Simulation summary

compound & method & remark & result \\
\hline
isolated Ru(ads) on biaxially strained Ta(110) (ε = −3%, compressive) & r²SCAN+rVV10 & - & nearest-neighbour distance to Ta at the saddle point for the most facile hop 2.37 Å; perpendicular height at the transition state for the most favourable hop, referenced to the clean surface's highest atom 1.77 Å; Bader charge at the saddle point for the most favorable hop -0.88 e; adatom local spin magnetic moment, magnitude, by Hirshfeld analysis at the saddle of the minimum-barrier hop 0.00 μ_B \\
a single Pd adatom on bare θ-TaN(0001), ending in Ta & rev-vdW-DF2 & - & nearest-neighbour distance to Ta at the saddle point for the most facile hop 2.56 Å; perpendicular height at the transition state for the most favourable hop, referenced to the clean surface's highest atom 2.03 Å; Bader charge at the saddle point for the most favorable hop -0.69 e; adatom local spin magnetic moment, magnitude, by Hirshfeld analysis at the saddle of the minimum-barrier hop 0.00 μ_B \\
Ru adatom on pseudomorphic 2 ML Ta/Mo(110) & r²SCAN+rVV10 & the added element's arrangement is assumed & nearest-neighbour distance to Ta at the preferred adsorption site 2.42 Å; adatom height at the lowest-energy site, relative to the outermost atom of the clean surface 1.76 Å; Bader charge at the most stable site -0.92 e; abs(ms) of the adatom from Hirshfeld partitioning, lowest-energy adsorption site 0.00 μ_B \\